First-principles data

DFT-PBEsol predicts that hexagonal WPt₃ (P6₃/mmc) has a 589 nm reflectivity of 57.57 %, a n(589 nm) of 4.316, an extinction coefficient k at 589 nm of 3.525, a n(193 nm) of 1.439 and an extinction coefficient k at 193 nm of 2.140.
DFT-r2SCAN gives monoclinic FeO₂Cl (C2/m) a formation energy from the elements of -0.84 eV/atom.
PET-MAD-S 1.6 (machine-learned potential) gives hexagonal Zr₂PbP (P6₃/mmc) a cell volume per atom of 22.1 Å^3/atom.
SevenNet-0 (machine-learned potential) gives tetragonal WCo₄Ti₅ (P4/mmm) a Hill-averaged shear modulus GH of 18.01 GPa, a Young's modulus (Voigt–Reuss–Hill average) of 52.25 GPa, an elastic stiffness constant C11 of 218.2 GPa, an elastic stiffness constant C12 of 156.7 GPa, an elastic stiffness constant C13 of 162.7 GPa and an elastic stiffness constant C33 of 199.5 GPa.
PET-MAD-S 1.6 (machine-learned potential) predicts that trigonal PdTl₂F₆ (P3̄m1) has a bulk modulus B of 29 GPa.
r2SCAN+D3(BJ) predicts that monoclinic Ni₂Se₃S (C2/m) has a minimum first-shell distance around Ni of 2.244 Å and a maximum first-shell bond length around nickel of 2.392 Å.
DFT-PBEsol predicts that BaSrMg2Zn2N4 (Amm2) has an electronic DOS in a window of about ±0.2 eV centered on the Fermi energy of 0.145 states/eV per atom.
DFT-HSE06 gives cubic LiZrRhSn (F4̄3m) a cell volume per atom of 16.5 Å^3/atom.
r2SCAN0 gives Na2MgH4 (I4/mmm) a cell volume per atom of 12.1 Å^3/atom.
When InN (P63mc) is measured, the formation enthalpy is -4.8 kcal/mol (298 K). r2SCAN+D3(BJ) gives cubic InN (indium mononitride) (F4̄3m) a formation energy from the elements of -0.12 eV/atom.
DFT-PBEsol predicts that Hf3NbC2Si2 (P-6m2) has a cell volume per atom of 14.8 Å^3/atom.
SevenNet-l3i5 (machine-learned potential) predicts that tetragonal K₃NbO₄ (I4̄2m) has a formation energy from the elements of -2.16 eV/atom.
PET-MAD-S 1.6 (machine-learned potential) gives orthorhombic Au₆GaBi (Pmm2) (remark: doubtful: it relaxed to a cell whose proportions differ from the given one's by over 8%) a cell volume per atom of 19.8 Å^3/atom.
DFT-r2SCAN predicts that orthorhombic Cs₃RbOCl₂ (Immm) has a formation energy from the elements of -1.73 eV/atom.
DFT-PBEsol gives Hf2GeSiO8 (P-4m2) (+1% biaxial strain in the (001) plane) (remark: without LO-TO splitting) a highest Γ-point phonon frequency of 835 cm⁻¹.
r2SCAN-L gives BaRh2S6 (P-31m) (remark: doubtful: it includes the strain energy of another functional's geometry) a formation energy from the elements of -0.59 eV/atom.
DFT-PBEsol predicts that rhombohedral SrFeSb₂O₆ (R3) has a cell volume per atom of 14.5 Å^3/atom.
r2SCAN+SOC predicts that tetragonal Ba₂Nb₅O₉ (P4/mmm) ((001) plane strained biaxially by +1%) has an electronic DOS in a window of about ±0.4 eV centered on the Fermi energy of 0.179 states/eV per atom, a strain energy per atom of 3.554 meV atom⁻¹ and a direction-averaged in-plane stress σip (positive for tension) of 4.185 GPa.
r2SCAN+D3(BJ) gives rhombohedral AgBC₄PN₃ (R3m) (uniaxial strain ∥ [112̄0]: -1.2%) (remark: doubtful) a directionally averaged hole effective mass (harmonic mean) of 2.217 m_0.
DFT-r2SCAN gives trigonal Hf₂Ni₃CuGa₂ (P3m1) (+1.5% [0001] uniaxial strain, lateral dimensions fixed) an electronic DOS in a window of about ±0.2 eV centered on the Fermi energy of 0.374 states/eV per atom, a strain energy per atom of 2.771 meV atom⁻¹ and a σ (uniaxial, tension positive) of 4.123 GPa.
DFT-HSE06 predicts that tetragonal Ca₄Sn₃O₁₀ (I4/mmm) has a computed lowest direct band-gap energy E_dir of 4.359 eV.
DFT-PBEsol predicts that hexagonal CaLiGe (P6₃/mmc) (lattice parameters set to CaZnGe values) has an electronic DOS in a window of about ±0.2 eV centered on the Fermi energy of 0.902 states/eV per atom.
WC predicts that tetragonal BaSb₄O₆ (P4/mmm) has an electronic DOS in a window of about ±0.4 eV centered on the Fermi energy of 0.144 states/eV per atom.
DFT (LDA) gives triclinic ZrSeTe (P1̄) (lattice parameters set to ReSeTe values) an electronic DOS in a window of about ±0.4 eV centered on the Fermi energy of 0.415 states/eV per atom.
rev-vdW-DF2 gives monoclinic MnO₄ (P2/m) (collinear AFM, moments changing sign from one (001) plane to the next) a net magnetization of 0.00 Bohr magnetons per atom.
r2SCAN+rVV10 predicts that InScN2 (P-3m1) has a Hill-averaged shear modulus GH of 64.30 GPa, a Young's modulus (Voigt–Reuss–Hill average) of 170.4 GPa, an elastic stiffness constant C11 of 230.2 GPa, an elastic stiffness constant C12 of 159.9 GPa and an elastic stiffness constant C13 of 107.2 GPa.
r2SCAN+SOC gives hexagonal V₂CSb (P6₃/mmc) (lattice parameters set to Ti₂CSb values) an electronic DOS in a window of about ±0.2 eV centered on the Fermi energy of 0.856 states/eV per atom.
DFT-PBEsol gives tetragonal Cs₂MnF₄ (cesium tetrafluoromanganate(II)) (I4/mmm) (remark: not the ground state) a Debye temperature (elastic) of 213.2 K.
OFR2 predicts that orthorhombic PbSiGe₂ (Amm2) (uniaxial strain ∥ [100]: +0.8%) has a computed bandgap of 0.00 eV.
MACE-MPA-0 (machine-learned potential) predicts that monoclinic Nb₂Se (C2/m) has a formation energy from the elements of -0.54 eV/atom.
MACE-MPA-0 (machine-learned potential) predicts that monoclinic Fe₂Pt₃Ni₂ (C2/m) has a formation energy from the elements of -0.15 eV/atom.
DFT-r2SCAN predicts that rhombohedral Nb₂ZnAl₃ (R3̄m) has a bulk modulus B of 154 GPa.